beta-Li3Sb, (001)-plane biaxial strain: +1.6%
functional: DFT (LDA)
hole effective mass mh* harmonically averaged over directions: 0.274 m_0
total energy per atom referenced to zero strain: 1.247 meV atom⁻¹
mean in-plane stress (negative in compression): 0.766 GPa

D022 Al3Nb, uniaxial strain ∥ [110]: +2%
functional: DFT-PBEsol
remark: doubtful
bulk resistivity at room temperature: 23.9 uOhm cm